PBEsol run on Ba2SiO4 in P21/m finished: calculated widest gap near the Fermi level = 4.616 eV, calculated gap between filled and empty levels = 4.616 eV
HSE06 run on CsCo3O6 in C2/m, (010) surface plane, 8.4 Å film finished: ionization potential = 6.58 eV